Compound & Symmetry & Method & Mean atomic volume [Å³/atom] \\
\hline
Co$_2$Pt$_3$Cu & P4/mmm & SevenNet-0 (machine-learned potential) & 13.7 \\
Au$_3$Sn$_4$ & C2/m & SevenNet-l3i5 (machine-learned potential) & 24.8 \\
Cu$_2$GeSTe$_2$ & Imm2 & DFT (r2SCAN) & 23.8 \\
NaTbS$_2$ & R$\bar{3}$m & DFT (PBEsol) & 22.2 \\